DFT results

formula & case & theory & remark & log10(equilibrium coverage) of the molecularly adsorbed species at 250 °C, as a fraction of sites and with reactions neglected \\
\hline
amorphous Si3N4 with 4.3 NH2 and 4.3 NH per nm², carrying the product of N-H* + Mo(NtBu)2(NMe2)2 → N-Mo(NtBu)2(NMe2)* + HNMe2 & H2 adsorbed, cell footprint 2.33 nm², gas pressure set to 10 Pa & transition-state theory on r2SCAN+rVV10 & not checked against measurements; one patch of a glass that a learned potential made; the slab has a lower form & -7.7 \\
clean (0001) surface of ruthenium & tetrakis(tert-butoxo)hafnium adsorbed on a full inhibitor layer of bis(dimethylamino)dimethylsilane (bound by SiMe2(NMe2)2 → SiC6H17N2* + ½ H2; 1.9 per nm²), cell footprint 1.57 nm², gas pressure set to 10 Pa & transition-state theory on optB88-vdW//r2SCAN+rVV10 & not checked against measurements; with estimated vibrations & -6.3 \\
a-HfO₂ with a surface OH coverage of 6.7 per nm² & tetrakis(dimethylamido)hafnium adsorbed on a full inhibitor layer of (diethylamino)trimethylsilane (bound by SiMe3(NEt2) + H* → SiC3H9* + C4H11N; 2.5 per nm²), less one molecule per cell,, cell footprint 1.19 nm², gas pressure set to 10 Pa & transition-state theory on ωB97M-V//r2SCAN+rVV10 & not checked against measurements; one patch of a glass that a learned potential made; with estimated vibrations & -5.0 \\
amorphous MoO₃ with 4.1 OH/nm² (model of the native oxide on Mo) & HfCl4 adsorbed on a full inhibitor layer of acetic acid (bound by AcOH + OH* → C2H3O2* + H2O; 4.1 per nm²), less one molecule per cell,, cell footprint 1.46 nm², gas pressure set to 10 Pa & transition-state theory on optB88-vdW//r2SCAN+rVV10 & not checked against measurements; a better pose may have been missed; a structure isn't fully relaxed; one patch of a glass that a learned potential made; the reference layer relaxed to a lower form; with estimated vibrations & -3.4 \\